Computed values

| Compound | Space group | Method | Shear modulus of elasticity [GPa] | E-modulus [GPa] |
|---|---|---|---|---|
| NiCu$_{16}$Y$_7$O$_{32}$ | P1 | r2SCAN+U | 68 | 180 |
| Hg$_2$Ba$_3$O | Cmcm | r2SCAN+rVV10 | 9 | 25 |
| Mn4Fe3In2 | P-1 | r2SCAN | 38 | 100 |
| In$_{15}$AuAg$_{16}$Te$_{24}$Se$_8$ | P1 | r2SCAN+rVV10 | 11 | 31 |
| Sb2TeS5 | P21/m | r2SCAN+rVV10 | 7 | 17 |
| SmCo9Si4 | I4/mcm | r2SCAN | 77 | 205 |
| Sc$_3$BO$_6$ | Pnma | r2SCAN+rVV10 | 87 | 225 |
| La4Zn2O | Fd-3m | r2SCAN | 23 | 60 |
| Pt$_3$Pd$_2$Sr | P6/mmm | PBEsol | 76 | 199 |
| Ir$_2$La$_4$I | R$\bar{3}$m | r2SCAN+D4 | 16 | 41 |
| TcLi$_2$F$_6$ | P$\bar{3}$1m | r2SCAN+rVV10 | 43 | 109 |
| AlZr$_5$ | Cmmm | r2SCAN | 37 | 99 |
| BiLa$_2$ | I4/mmm | r2SCAN | 27 | 69 |
| Fe3Co2 | I4/mmm | r2SCAN | 107 | 272 |
| Pt$_3$TiSc$_2$ | Immm | r2SCAN | 53 | 143 |
| Sn$_{16}$In$_{31}$NbS$_{16}$ | P2 | r2SCAN+rVV10 | 17 | 45 |
| SnCu$_2$Th$_2$ | Cmmm | r2SCAN | 34 | 90 |
| YPt3Al2 | P63/mmc | r2SCAN | 72 | 186 |
| Sr$_3$Ge$_2$O$_7$ | I4/mmm | r2SCAN | 96 | 237 |
| BiLa$_2$Te | R$\bar{3}$m | r2SCAN+rVV10 | 30 | 77 |
| Al$_6$Ta$_{10}$B | P$\bar{3}$1m | r2SCAN | 104 | 263 |
| witherite (barium carbonate) | Pnma | r2SCAN | 23 | 61 |
| GaLaSe$_2$ | Pm | r2SCAN | 38 | 95 |
| Pb$_3$GeI$_8$ | R$\bar{3}$m | r2SCAN+rVV10 | 8 | 20 |